Simulation summary

compound; symmetry; case; functional; remark; result
ZnSe; F-43m; interstitial Cu at the perfect screw dislocation, b = 1/2⟨110⟩, line direction ⟨110⟩, lowest-energy core structure found, one defect per 16.0 Å of line; HSE06 on r2SCAN geometries; "the same calculation in r2SCAN missed its lab check in Si; the core shifts or is rebuilt, so it depends on the defects' spacing"; "binding energy to the dislocation (positive = attractive) at a Fermi level 0.13 eV above the VBM 0.90 eV; binding energy to the dislocation (positive = attractive) at a Fermi level 2.31 eV above the VBM 1.39 eV"
solid C16H36N2O2Sb2 (SMILES CC(C)(C)[O][Sb]12=[Sb]([O]C(C)(C)C)([N]1C(C)(C)C)[N]2C(C)(C)C); -; molecular crystal, space group P21/c, Z = 2 in the primitive cell; r2SCAN-D4//rev-vdW-DF2; the same calculation in rev-vdW-DF2 missed its lab check on differences between like compounds; "electronic sublimation energy (no vibrational corrections) 112.3 kJ/mol; enthalpy of sublimation at 298 K 109.3 kJ/mol; dispersion component (D4) of the static energy of sublimation 82.5 kJ/mol"
hydroxylated alpha-phase Al2O3(1-102) carrying 4.1 on-top OH and 4.1 bridging OH per nm²; -; etch step *Al + *OH + HF(g) + NH3(g) → *Al-F + H2O(g) + NH3(g) (HF turning OH into H2O, with NH3 as the proton's relay), supercell cross-section 1.22 nm²; r2SCAN+rVV10; "not checked against measurements; a barrierless path may exist; a higher saddle may lie on the way; the saddle covers only a later part of the step; the saddle covers only part of the step"; energy barrier for the back reaction from the adsorbed product complex 0.42 eV
β-Si3N4(0001) surface with 6.0 NH2 groups and 6.0 NH groups per nm²; -; "etch step (*N)2Si(OH)2 + H2O(g) + H2O(g) → (*N)Si(OH)3 + *NH + H2O(g) (H2O breaking the Si-N back bond, with a second H2O as the proton's relay; once the site has reacted with 1 H2O; the site also has a dative bond to *NH2), supercell cross-section 1.50 nm²"; HSE06-D3(BJ)//r2SCAN+rVV10; "not checked against measurements; other bonds change too"; net energy change from separated reactants to separated products at the best site located -1.47 eV
4H-SiC; -; As substitutional on Si adjacent to a Cl substitutional on C, 4H polytype, charge -1, spin 1/2, on the hexagonal site of C and the hexagonal site of Si, about C1 symmetry, nucleus: As with 3 C at 1.91 Å and 3 Si at 2.52 to 2.53 Å, part of the defect, 4.18 Å from the atom with the most spin; HSE06; "the isotropic part lacks core polarization; in a test radical the isotropic part was over 25% off the all-electron value"; "Fermi contact hyperfine constant of ⁷⁵As -1.02 MHz; b(⁷⁵As) (anisotropic hf term, A∥ = a + 2b) -0.03 MHz"
AuAl2; Fm-3m; vacancy-assisted Rh migration, Al-substitutional, in a pair with V_Al, rich limits at Δμ_i = 0 or zero vacancy formation energy, whichever is reached first, without other compounds; PBEsol on r2SCAN geometries; "the same calculation in r2SCAN missed its lab check; diffusion in real samples may be far faster"; "E_a for diffusion, equilibrium c_v, Au-rich 2.05 eV; E_a for diffusion, equilibrium c_v, Al-rich 2.73 eV"
bare monoclinic HfO2(-111); -; "surface O atom (bonded to 2 Hf, and to Si of the adsorbate; 0.1 Å above the adsorbate-free surface's top heavy atom) beside intact adsorbed Si2Cl6, coverage 0.76 per nm²"; PBEsol ΔSCF on r2SCAN+rVV10 geometries; "its lab check passed, but had no case like this; at best metastable, as a reacted form is lower"; "O 1s BE (vs. E_vac of the adsorbate-free surface, one-point calibration to experiment) 536.33 eV; O 1s core-level shift with respect to the substrate line 0.68 eV"
unsupported (001) nanosheet comprising 6 cationic layers of orthorhombic Pca21-ZrO2; -; polarization along the c axis, 1×2 cell, 2 added OH⁻ ions on the positive face and 2 added H⁺ ions on the negative face, 1 Nb_Zr with 1 N_O in the 53 Å² cell, dopants in the outer cation layer of the positive polar surface; LDA on r2SCAN+rVV10 geometries; "not checked against measurements; includes a lasting rearrangement of the host"; ΔE_sol for host + monoclinic NbON → Nb-doped host + monoclinic ZrO2 -0.503 eV per Nb
amorphous InGaZnO4 slab bearing 6.9 OH per square nanometer of surface; -; "band of the O-H stretch of hydrogen-bonded OH bonded to Ga and In (the higher in wavenumber of 2 such; one mode per cell) at the reacting site after the step O-H* + O-WF5* → (O)2WF4* + HF (earlier: WF6 binds at O-H and loses F as HF), supercell cross-section 1.2 nm²"; r2SCAN+rVV10; "not checked against measurements; one small patch, and a learned potential made the glass; the product may have lower forms"; IR band intensity per simulation cell (electric field along the surface normal) 47 km/mol
individual Sn atom on the (100) surface of Pt; -; -; transition-state theory on PBEsol with r2SCAN+rVV10's prefactor; "the same calculation in r2SCAN+rVV10 missed its lab check on barriers; the prefactor is assumed, and may be tenfold off"; "rate per path of the adatom exchange mechanism with a surface-layer atom at 25 °C 0.057 s⁻¹; rate per path of the adatom exchange mechanism with a surface-layer atom at 100 °C 32 s⁻¹; rate per path of the adatom exchange mechanism with a surface-layer atom at 250 °C 43000 s⁻¹; rate per path of the adatom exchange mechanism with a surface-layer atom at 400 °C 2.3e+06 s⁻¹"
reaction [La(C5H7O2)(H2O)7]²⁺ ⇌ [La(C5H7O2)(OH)(H2O)5]⁺ + H2O + H⁺ in aqueous solution; -; ligand, in any protonation state: acetylacetonate; r2SCAN-D4/SMD//B3LYP-D4 with 12 explicit outer waters; "the same calculation in ωB97M-V/SMD missed its lab check; the method's mean absolute error on like measurements is 2.6 log units"; acid dissociation constant (pKa) at 25 °C 8.9
initially clean Rh(111) after adsorption of 12.1 Br atoms per nm²; -; removal of one surface atom as RhBr2(g), 0.75 nm^2 surface supercell; rev-vdW-DF2//r2SCAN+rVV10; "not checked against measurements; a rebuilt layer, which a real surface needn't reach; an upper bound; r2SCAN+rVV10's magnetism here may be an artefact"; minimum removal energy over the sites sampled, any ligands coming from the surface 3.02 eV
MgZnO2; Pmc21; interstitial Li, an ordered alloy; HSE06; "a lower state may be missing; this method missed its lab check"; "highest stable charge state 1 e; minimum stable charge state 0.00 e"
AlH2(MeCp) adsorbed on Al-terminated D023-ZrAl3(110); -; -; rev-vdW-DF2; -; "nearest-neighbour distance from adsorbate Al to surface Al 2.63 angstrom; shortest adsorbate-to-substrate Al–Zr bond distance 2.78 angstrom; shortest adsorbate-to-substrate H–Al bond distance 1.77 angstrom; longest carbon-carbon bond length in the adsorbate 1.49 angstrom; Al–C bond length in the adsorbate 2.08 angstrom; Al–H bond length in the adsorbate 1.80 angstrom"
single Ru adatom on the Cu(100) surface alloy with 25 at.% W in the outermost layer; -; -; PBEsol; "a lower site may have been missed; the adatom is metastable, as it's lower once it enters or rearranges the surface; the adatom is partly embedded, or the surface buckles under it; the added element's arrangement is assumed"; "shortest interatomic distance to W at the equilibrium adsorption site (lowest in energy) 2.18 angstrom; height above the topmost atom of the clean surface at the most stable adsorption site 1.40 angstrom; q_Bader at the most stable adsorption site -0.24 e; absolute value of the Hirshfeld-projected spin moment on the adatom, most stable site 0.00 Bohr magnetons"
dissociation of adsorbed Ti(CH3)Cl3 into adsorbed Ti(CH2)Cl3 and H on the Si-terminated C54-TiSi2(111) surface precovered with 3.7 N(CH3)2/nm²; -; cell cross-section 1.36 nm^2; RPBE//rev-vdW-DF2; "the barrier may be far too high, as the path may not begin at the reactant's lowest pose; it binds differently on the clean surface"; transition-state energy relative to that on the clean surface, both referenced to the gas phase 1.48 eV
missing O atom with H added, near the boundary of amorphous ZrO2 on amorphous SiO2; -; distance from interface 1 into the amorphous ZrO2: 0.3 Å; HSE06; "one site in one model; includes a wider rearrangement of the stack; its depth differs with its charge; not checked against measurements"; binding energy (positive if bound) relative to interstitial H 4.0 Å into the amorphous SiO2, Fermi level at the CBM of amorphous ZrO2 0.79 eV
interstitial-type O defect near the boundary of non-crystalline HfO2 on non-crystalline InGaZnO4; -; 1.1 Å into the amorphous HfO2 from interface 2, bonded to 1 Hf + 1 O + 1 Zn at charge +2, bonded to 3 Hf at charge -2, Fermi level at the VBM of amorphous InGaZnO4, against O2 molecules; HISS; "one site in one model; not checked against measurements"; "ΔE_f, charge state 0 0.94 eV; ΔE_f, charge state -1 4.40 eV; ΔE_f, charge state -2 6.76 eV"
amorphous In-Ga-Zn-O (In:Ga:Zn = 3:2:1); -; "In atom (neighbours O at 2.10, 2.13, 2.17, 2.21, 2.24 and 2.53 Å; nearest metal Ga at 3.02 Å; 5.0 Å from the defect) at an O vacancy with one H 3.4 Å away (charge 0; as H on metal; the missing O was bonded to 2 In and 2 Ga; the metals nearest to the vacant site are Ga at 1.9 Å, In at 2.0 Å, Zn at 2.2 Å, Ga at 2.9 Å and Zn at 3.7 Å)"; r²SCAN; "a learned potential made the glass; this form is never the stable one in HSE06"; "N_s↑ − N_s↓ in the atom's PAW sphere 0.003 electrons; on-site p spin magnetisation within the PAW radius 0.001 electrons; on-site d spin population (PAW sphere) 0.000 electrons"
diamond cubic Si; Fd-3m; Bi on a lattice site adjacent to Te on a lattice site, ground-state structure at each charge state q; HSE06; a charge isn't stable at this strain; charge transition level ε(+1/0) relative to the VBM at +2% biaxial strain in the (001) plane, most favorable defect orientation 0.834 eV
second intermediate in the aqueous cleavage of the Si-Si bond of SiH2(NH2)-SiH3 (a cluster model of silicon-rich nitride) by F⁻; -; "3 further explicit waters, etchant at 1 mol/L, associative path; at this point: adduct"; B3LYP-D4/C-PCM; -; "length of the Si–Si bond to the leaving group 2.355 angstrom; d(Si–F) of the new bond 1.758 angstrom; angle between the newly bound group and the leaving group at the reaction center 90 °"
Si₂=O• centre in place of the Si₂=N• dangling bond near the interface of Si2N2O on Si(001); -; distance from interface 1 into the amorphous Si2N2O: 0.4 Å; r²SCAN; "one site in one model; shallow levels aren't counted"; thermodynamically stable charge state across the entire band gap of Si 0.00 e
zircon-type HfSiO4; -; Gd substitutional on Si; HSE06; "a charge may not be stable; not checked against measurements"; "ZPL energy for electron capture by the 0 charge state 5.33 eV; Franck-Condon shift d_FC for capture of an electron by a center of charge 0 1.64 eV; average phonon energy ⟨ħω⟩ for electron trapping at a defect of charge 0 89 meV; S (Huang–Rhys, lower bound) for e⁻ capture at q = 0 18.5; classical electron capture barrier for charge state 0 2.06 eV; peak photon energy emitted if electron capture by the 0 charge state is radiative 3.68 eV"
Al7BN8; Cm; Na substitutional on Al, ordered-alloy cell, site 4b, N coordination number 4, mean interatomic distance to these N atoms 1.90 Å; DD-RSH-CAM; -; "(+1/-1) defect level above the top of the valence band 2.27 eV; (+1/-1) defect level below the bottom of the conduction band 3.63 eV"